{"formula": "tetragonal Na2H4AlO4Cl", "sg": "P4/nmm, No. 129", "case": "neutral V_Na center, relative to the pure elements, supercell of 48 atoms", "xc": "r2SCAN", "defect formation energy [eV]": 5.90}